First-principles data

Task: estimate the transition-state theory on r²SCAN+rVV10 result for the reaction MoF6 → MoF5* + F* at a full inhibitor layer of (dimethylamino)trimethylsilane (bound by SiMe3(NMe2) + H* → SiC3H9* + C2H7N; 2.8 per nm²) on amorphous SiO2 film surface with an areal OH density of 4.1/nm² (at a gas pressure of 10 Pa, in a 1.45 nm² simulation cell) (remark: not checked against measurements; from a constrained structure, not a true saddle; includes a rearrangement of the surface; one patch of a glass that a learned potential made; the product can fall back, so it assumes a further step that takes 1 s; the slab has a lower form; with estimated vibrations).
Answer: log10 of the net rate per site in s⁻¹ at 250 °C, for this reaction in the absence of competing ones -15.0, log10 of the net rate per site in s⁻¹ at 400 °C, for this reaction in the absence of competing ones -14.4 and log10 of the net rate per site in s⁻¹ at 550 °C, for this reaction in the absence of competing ones -14.0

Q: What does transition-state theory on optB88-vdW//r²SCAN+rVV10 give for the reaction [C4H10O3Si]H* + RuO4 → [C4H10O3Si]ORuO2(OH)* at a full inhibitor layer of butyltrihydroxysilane (bound by Si(nBu)(OH)3 + NH2* → SiC4H11O3* + NH3; 3.4 per nm²), less one molecule per cell, on amorphous Si3N4 with 4.3 NH2 and 4.3 NH per nm² (1.16 nm² cell, gas at 10 Pa) (remark: not checked against measurements; its edge-sharing tetrahedra may be unusually reactive; one patch of a glass that a learned potential made; the reference layer relaxed to a lower form; the slab has a lower form; with estimated vibrations)?
A: The log10 of the net rate per site in s⁻¹ at 150 °C, for this reaction in the absence of competing ones is -3.2, the log10 of the net rate per site in s⁻¹ at 250 °C, for this reaction in the absence of competing ones is -2.8 and the log10 of the net rate per site in s⁻¹ at 350 °C, for this reaction in the absence of competing ones is -4.1.

Q: What does transition-state theory on optB88-vdW//r²SCAN+rVV10 give for the reaction Hf(NO3)4 → HfN4O12* (with its ring open) at a full inhibitor layer of acetic acid (bound by AcOH → C2H3O2* + ½ H2; 7.4 per nm²), less one molecule per cell, on bare tungsten(110) (at a gas pressure of 10 Pa, in a 1.48 nm² simulation cell) (remark: not checked against measurements; a higher saddle may lie on the way; an unconfirmed saddle; the adsorbed precursor is ionized, so this holds only at about one per cell; the inhibitors move aside, over an unknown barrier; with estimated vibrations)?
A: The log10 of the net rate per site in s⁻¹ at 150 °C, for this reaction in the absence of competing ones is 4.1, the log10 of the net rate per site in s⁻¹ at 250 °C, for this reaction in the absence of competing ones is 4.0 and the log10 of the net rate per site in s⁻¹ at 350 °C, for this reaction in the absence of competing ones is 4.0.

Task: estimate the transition-state theory on r²SCAN+rVV10 result for the reaction HfCl4 → HfCl3* + Cl* at a full inhibitor layer of HCOOH (bound by HCOOH → CHO2* + ½ H2; 7.6 per nm²) on bare ruthenium(0001) (at a gas pressure of 10 Pa, in a 1.57 nm² simulation cell) (remark: not checked against measurements; from a constrained structure, not a true saddle; the inhibitors move aside, over an unknown barrier; the product can fall back, so it assumes a further step that takes 1 s; with estimated vibrations).
Answer: log10 of the net rate per site in s⁻¹ at 150 °C, for this reaction in the absence of competing ones -8.4, log10 of the net rate per site in s⁻¹ at 250 °C, for this reaction in the absence of competing ones -9.2 and log10 of the net rate per site in s⁻¹ at 350 °C, for this reaction in the absence of competing ones -9.8